B4 Co5 Mg2 [Fmmm] was studied in r2SCAN meta-GGA (remark: the magnetic order is undecided), where its net magnetization equals 0.1 μ_B/atom.
Na6MgAl4Si13O36 [C2] was studied in r2SCAN meta-GGA, where its hole polaron level above the VBM equals 2.68 eV and its STH binding energy equals 1.194 eV.
Within GW (G0W0 from r²SCAN), As1 Be2 P3 Pb2 [C2] (start: r²SCAN) is found to have a theoretical energy gap of 0.6 eV.
Within r2SCAN meta-GGA, Ta3Pd7Au2 [I4/mmm] is found to have an E$_{f}$ of -0.4 eV atom⁻¹.
The (0001) face of magnesium hafnate (MgHfO$_{3}$) [R$\bar{3}$] (against: TiO2) was studied in band alignment (HSE06, as a correction to r²SCAN+rVV10) (remark: about 1.5 eV less on a face of like energy), where its HSE06 conduction band minimum of the most stable surface referenced to the rutile TiO$_{2}$ CBM equals 4.96 eV.
The (100) face of Ge3 W5 [I4/mcm] was studied in r2SCAN meta-GGA, where its E$_{vac}$ − E$_{F}$ equals 4.2 eV.
Within RPBE, the (100) face of Pd5 S8 [F$\bar{4}$3m] is found to have a hydrogen adsorption energy calculated with the RPBE functional of -0.146 eV, an adsorption energy of CO calculated with the RPBE functional of -0.30 eV and a H adsorption energy minus CO adsorption energy (RPBE) of 0.16 eV.
Within r²SCAN+rVV10, In16 Nb15 O48 Re1 [R3] is found to have an E$_{f}$ of -2.2 eV atom⁻¹.